Formula, Symmetry, System, Theory, Result
AuIn2, Fm-3m, +1.5% uniaxial strain along [110], CHGNet 0.3.0 (machine-learned potential), "energy relative to the unstrained cell 0.145 meV/atom; uniaxial stress, positive in tension 0.121 GPa"
monoclinic Sr4ZnCdBi4, Cm, +2.4% equibiaxial strain in (001), GGA-PBEsol, "energy relative to the unstrained cell 6.601 meV/atom; mean in-plane stress, positive in tension 1.355 GPa"